Simulation summary

Within DFT (PBE), Mg4ZrN4 in P-43m is found to have a lowest zone-center optical phonon frequency (negative if imaginary) of 202.8 cm⁻¹.